Computed values

| Crystal | Space group | Case | Method | Remark | Result |
|---|---|---|---|---|---|
| HfO2(-111) (monoclinic, clean surface) | - | C atom (bonded to 3 H and Pt; one of 2 alike) of intact adsorbed Pt(MeCp)Me3, coverage 0.76 per nm² | PBEsol ΔSCF on r2SCAN+rVV10 geometries | its lab check passed, but had no case like this | C 1s binding energy (referenced to the vacuum level of the adsorbate-free surface, calibrated to one measured line) 289.34 eV |
| a-Al2O3-coated a-SiO2 | - | O atom (bonded to 3 Al at 1.78 to 1.88 Å; 2.5 Å from the defect's centre; 3.1 Å into the amorphous Al2O3 from the interface) at an O vacancy (charge 0; 3.7 Å into the amorphous Al2O3 from the interface) in a stack | r2SCAN ΔSCF on HSE06 geometries | atoms' shifts narrowly missed their lab check; one small model of the interface | ΔE_B(O 1s) referenced to the average line position inside the a-Al2O3 layer without the defect -0.44 eV |
| NH2OH + Ge(OH)(SiH3)3 → Ge(OH)(ONH2)(SiH3)2 + SiH4 (in water) | - | undissociated molecules at 1 mol/L in pure water, no explicit solvent | r2SCAN-D4/SMD//B3LYP-D4 | checked against only a few measurements | free energy of reaction ΔG_r (T = 25 °C) -17.0 kJ/mol |
| cubic CoSi2 | Fm-3m | H interstitial (H_{i}), most stable site, H next to 1 Co | r²SCAN | - | nearest H–Co separation 1.46 Å; shortest distance from H to any Co site of the undistorted host lattice 1.57 Å |
| amorphous Si2N2O (NH2: 1.7 nm⁻², OH: 3.4 nm⁻², NH: 3.4 nm⁻²) | - | reacted RuO4 (turned into H2NO4Ru (with NH2 from the slab, on Si)), coverage 0.85 per nm² | r2SCAN on r2SCAN+rVV10 geometries | one small patch, and a learned potential made the glass; the surface is metastable, as it has a lower form; other products may be lower | E_vac(with adsorbate) − E_vac(without adsorbate) 0.52 eV |
| elementary step MoO2I2* + * → MoO2I* + I* on Mo(111) | - | - | harmonic transition-state theory on RPBE//rev-vdW-DF2 | a pose with a barely broken bond is lower; it probably has a faster way to split | log10 of the backward rate constant in site⁻¹ s⁻¹ at 300 °C and unit coverages 5.7 |
| an extra Co atom in amorphous TiSi2O6 | - | mean over cells' lowest sites | r²SCAN | not checked against measurements; a learned potential made the glass; charge or spin leaves the guest in some cells | (+2/+1) charge transition level above the VBM 2.37 eV; (+1/0) charge transition level above the VBM 3.20 eV |
| InGaZnO4 | P2/m | Al on Ga's site next to Li on Zn's site, with its cations ordered, net spin 1 μB at charge 0 and 0 μB at charge -1 | HISS | the pair isn't bound at some charges; such barriers missed their lab check, and real ones can be far lower | classical barrier to electron trapping by the defect in charge state 0, from configuration-coordinate curves 0.40 eV |
| [Co(H3SiO4)2(H2O)4]⁺ cation in water | - | octahedral, singlet, ligand bound by 2 O, protonated at O ×6; ligand, in any protonation state: silicate | ωB97M-V/SMD//B3LYP-D4 with 12 explicit outer waters | - | combined IAO charge of all outer-sphere H2O molecules 0.61 e |
| pristine InAs(110) | - | etch step *In + *AsH2 + HBr(g) → *In-Br + AsH3(g) (HBr turning AsH2 into AsH3; once the site has reacted with 2 HBr), 1.57 nm² cell | r2SCAN+rVV10 | the saddle covers only a later part of the step | ZPE correction to E_a (adsorbed state → TS) -0.01 eV; zero-point vibrational energy (ZPVE) contribution to the transition state energy relative to isolated reactants 0.00 eV |
| 4H-SiC | - | Cl-on-C substitution neighboring a Sc-on-Si substitution (ClC–ScSi), 4H polytype, charge +1, spin 1/2, on the quasi-cubic site of C and the quasi-cubic site of Si, about Cs symmetry, nucleus: Si with 4 C at 1.89 to 1.90 Å and 1 Si at 2.61 Å, 2.61 Å from the atom with the most spin, mean of 2 alike | PBEsol on HSE06 geometries | the isotropic part lacks core polarization | isotropic HFCC of ²⁹Si -17.5 MHz; anisotropic part b of the silicon-29 hyperfine interaction (where A∥ = a + 2b) -1.77 MHz |
| amorphous indium gallium zinc oxide with an atomic ratio of In:Ga:Zn = 2:1:3 | - | Zn atom (bonded to 4 O at 1.92 to 2.03 Å), defect-free, quenched sample 7 | LAK on r2SCAN geometries | such values missed their lab check; a learned potential made the glass | ⁶⁷Zn quadrupole coupling constant (C_Q) 24.4 MHz |